Calculations on the reaction HfCl4 → HfCl3* + Cl* (dissociative adsorption) on bare β-Si3N4(0001) (1.50 nm² cell) with ωB97M-V//r2SCAN+rVV10 (remark: r2SCAN+rVV10 missed its lab check on barriers; a higher saddle may lie on the way; other bonds change too; the saddle covers only a later part of the step; the saddle covers only part of the step) yield an activation energy of the reverse reaction of 2.26 eV.